Computed values

[PET-MAD, harmonic, on a structure that the potential relaxed and DFT didn't] Li2NbSi in I4/mmm: lowest optical phonon at Γ (negative if imaginary) by a learned potential = 103 cm⁻¹, highest phonon at Γ without the LO shift by a learned potential = 433 cm⁻¹, lowest phonon among the waves that double the cell (negative if imaginary) by a learned potential = -114 cm⁻¹, most imaginary phonon (negative, or 0 if there is none) by a learned potential = -114 cm⁻¹, top of the phonon spectrum by a learned potential = 448 cm⁻¹
[a learned potential, harmonic, on a structure that the potential relaxed and DFT didn't] Cu2P2SeS in P21: lowest optical phonon at Γ (negative if imaginary) by a learned potential = 51 cm⁻¹, highest phonon at Γ without the LO shift by a learned potential = 501 cm⁻¹, lowest phonon among the waves that double the cell (negative if imaginary) by a learned potential = 39 cm⁻¹, most imaginary phonon (negative, or 0 if there is none) by a learned potential = 0 cm⁻¹, top of the phonon spectrum by a learned potential = 512 cm⁻¹, mean phonon frequency by a learned potential = 229 cm⁻¹